When Ca5Sn2Te2 (space group Cmce) is calculated with r2SCAN+rVV10, the mean Bader atomic volume of calcium is 15.6 Å³, the mean Bader atomic volume of tin is 46.8 Å³ and the mean Bader atomic volume of tellurium is 50.5 Å³. We ran r2SCAN on Tl3Ra (space group P6_3/mmc) and found that its mean Bader atomic volume of radium is 35.3 Å³ and its mean Bader atomic volume of thallium is 35.8 Å³. We ran r2SCAN on RuVTi2 (space group P4/mmm) and found that its mean Bader atomic volume of titanium is 10.7 Å³, its mean Bader atomic volume of vanadium is 15.4 Å³ and its mean Bader atomic volume of ruthenium is 23.6 Å³. We ran r2SCAN on Rh3FeTi8 (space group P4/mmm) and found that its mean Bader atomic volume of titanium is 12.1 Å³, its mean Bader atomic volume of iron is 18.0 Å³ and its mean Bader atomic volume of rhodium is 21.0 Å³. When Bi2Y6SbTe3 (space group C2/m) is calculated with r2SCAN+rVV10, the mean Bader atomic volume of yttrium is 17.3 Å³, the mean Bader atomic volume of bismuth is 43.3 Å³, the mean Bader atomic volume of antimony is 42.1 Å³ and the mean Bader atomic volume of tellurium is 41.9 Å³. We ran r2SCAN on BaLaMg4Pt2 (space group Amm2) and found that its mean Bader atomic volume of barium is 28.5 Å³, its mean Bader atomic volume of lanthanum is 27.8 Å³, its mean Bader atomic volume of magnesium is 13.0 Å³ and its mean Bader atomic volume of platinum is 45.0 Å³. We ran r2SCAN+U+rVV10 on Ni(NO3)2·2H2O (space group P2_1/c) and found that its mean Bader atomic volume of nickel is 8.8 Å³, its mean Bader atomic volume of nitrogen is 5.5 Å³, its mean Bader atomic volume of hydrogen is 1.9 Å³ and its mean Bader atomic volume of oxygen is 13.5 Å³. We ran r2SCAN on In3CoTm8 (space group P6_3mc) and found that its mean Bader atomic volume of thulium is 19.8 Å³, its mean Bader atomic volume of cobalt is 31.0 Å³ and its mean Bader atomic volume of indium is 39.4 Å³. We ran r2SCAN on TiVMo4 (space group C2/m) and found that its mean Bader atomic volume of titanium is 10.1 Å³, its mean Bader atomic volume of vanadium is 11.3 Å³ and its mean Bader atomic volume of molybdenum is 17.4 Å³. When PrCoGe (space group P4/nmm) is calculated with r2SCAN, the mean Bader atomic volume of praseodymium is 23.0 Å³, the mean Bader atomic volume of cobalt is 14.1 Å³ and the mean Bader atomic volume of germanium is 24.5 Å³. When PtCaSi2 (space group Cmcm) is calculated with r2SCAN, the mean Bader atomic volume of calcium is 12.7 Å³, the mean Bader atomic volume of platinum is 25.4 Å³ and the mean Bader atomic volume of silicon is 17.2 Å³. We ran r2SCAN on PaCa2H8 (space group Immm) and found that its mean Bader atomic volume of calcium is 12.7 Å³, its mean Bader atomic volume of protactinium is 18.9 Å³ and its mean Bader atomic volume of hydrogen is 8.5 Å³. When C14H10BrNO2 (space group P-1) is calculated with r2SCAN+rVV10, the mean Bader atomic volume of carbon is 9.9 Å³, the mean Bader atomic volume of hydrogen is 6.2 Å³, the mean Bader atomic volume of oxygen is 16.0 Å³, the mean Bader atomic volume of nitrogen is 11.3 Å³ and the mean Bader atomic volume of bromine is 33.2 Å³. When Ba2ZnBiSb (space group Cmc21) is calculated with r2SCAN+rVV10, the mean Bader atomic volume of barium is 30.8 Å³, the mean Bader atomic volume of zinc is 21.3 Å³, the mean Bader atomic volume of bismuth is 54.3 Å³ and the mean Bader atomic volume of antimony is 46.7 Å³. When Al7AuCa2 (space group P4mm) is calculated with r2SCAN, the mean Bader atomic volume of calcium is 14.6 Å³, the mean Bader atomic volume of gold is 37.5 Å³ and the mean Bader atomic volume of aluminum is 19.7 Å³. We ran r2SCAN on Zr4FeSe8 (space group C2/m) and found that its mean Bader atomic volume of iron is 12.4 Å³, its mean Bader atomic volume of zirconium is 13.6 Å³ and its mean Bader atomic volume of selenium is 29.8 Å³. When Mn2N (space group P42/mnm) is calculated with r2SCAN, the mean Bader atomic volume of manganese is 11.9 Å³ and the mean Bader atomic volume of nitrogen is 10.4 Å³. We ran r2SCAN on Pb3(SeO3)2I2 (space group C2/c) and found that its mean Bader atomic volume of lead is 23.0 Å³, its mean Bader atomic volume of selenium is 17.5 Å³, its mean Bader atomic volume of iodine is 45.8 Å³ and its mean Bader atomic volume of oxygen is 15.0 Å³. We ran r2SCAN on Ag2Zn (space group I4/mmm) and found that its mean Bader atomic volume of silver is 17.6 Å³ and its mean Bader atomic volume of zinc is 13.0 Å³. We ran r2SCAN on Al2O3 (space group Pna21) and found that its mean Bader atomic volume of aluminum is 3.3 Å³ and its mean Bader atomic volume of oxygen is 12.8 Å³. When WNa3F8 (space group C2/c) is calculated with r2SCAN+U, the mean Bader atomic volume of sodium is 8.3 Å³, the mean Bader atomic volume of tungsten is 9.1 Å³ and the mean Bader atomic volume of fluorine is 13.9 Å³. We ran r2SCAN on GaNb5Ge2 (space group I4/mcm) and found that its mean Bader atomic volume of niobium is 16.3 Å³, its mean Bader atomic volume of gallium is 18.3 Å³ and its mean Bader atomic volume of germanium is 17.6 Å³. When GdNi2SiH (space group Cmcm) is calculated with r2SCAN, the mean Bader atomic volume of gadolinium is 16.3 Å³, the mean Bader atomic volume of nickel is 13.6 Å³, the mean Bader atomic volume of silicon is 14.2 Å³ and the mean Bader atomic volume of hydrogen is 5.7 Å³. We ran r2SCAN+rVV10 on C7H7CuNO6 (space group C2/c) and found that its mean Bader atomic volume of nitrogen is 12.2 Å³, its mean Bader atomic volume of hydrogen is 3.0 Å³, its mean Bader atomic volume of copper is 9.5 Å³, its mean Bader atomic volume of carbon is 7.9 Å³ and its mean Bader atomic volume of oxygen is 15.8 Å³. When Sn3Zn6Ca2 (space group P-62m) is calculated with r2SCAN, the mean Bader atomic volume of calcium is 15.4 Å³, the mean Bader atomic volume of zinc is 18.8 Å³ and the mean Bader atomic volume of tin is 31.6 Å³. We ran r2SCAN on TiCoIr2 (space group P4/mmm) and found that its mean Bader atomic volume of titanium is 8.4 Å³, its mean Bader atomic volume of cobalt is 10.7 Å³ and its mean Bader atomic volume of iridium is 17.5 Å³. We ran r2SCAN on Al3Ag5Sr2 (space group Ibam) and found that its mean Bader atomic volume of strontium is 19.4 Å³, its mean Bader atomic volume of silver is 27.1 Å³ and its mean Bader atomic volume of aluminum is 15.2 Å³. When C5H5NO3SZn (space group P21/c) is calculated with r2SCAN+rVV10, the mean Bader atomic volume of nitrogen is 13.2 Å³, the mean Bader atomic volume of hydrogen is 5.6 Å³, the mean Bader atomic volume of zinc is 11.2 Å³, the mean Bader atomic volume of carbon is 10.5 Å³, the mean Bader atomic volume of oxygen is 16.3 Å³ and the mean Bader atomic volume of sulfur is 13.5 Å³. We ran r2SCAN on ErGa (space group Cmcm) and found that its mean Bader atomic volume of erbium is 18.4 Å³ and its mean Bader atomic volume of gallium is 27.4 Å³. We ran r2SCAN on SnY2CaO6 (space group R-3) and found that its mean Bader atomic volume of calcium is 11.6 Å³, its mean Bader atomic volume of yttrium is 13.6 Å³, its mean Bader atomic volume of tin is 9.9 Å³ and its mean Bader atomic volume of oxygen is 15.3 Å³. When K2BaSnTe4 (space group I-42m) is calculated with r2SCAN+rVV10, the mean Bader atomic volume of potassium is 22.1 Å³, the mean Bader atomic volume of barium is 30.0 Å³, the mean Bader atomic volume of tin is 24.8 Å³ and the mean Bader atomic volume of tellurium is 48.9 Å³. When ThCaLi2S4 (space group P2/m) is calculated with r2SCAN, the mean Bader atomic volume of lithium is 4.1 Å³, the mean Bader atomic volume of calcium is 13.1 Å³, the mean Bader atomic volume of thorium is 20.4 Å³ and the mean Bader atomic volume of sulfur is 33.1 Å³.